AlInN2 [P3m1]; PET-MAD-S 1.6 (machine-learned potential) (remark: doubtful: the cell and its end members may not have kept one structure); mixing enthalpy with respect to P63mc AlN and P63mc InN 119.0 meV per atom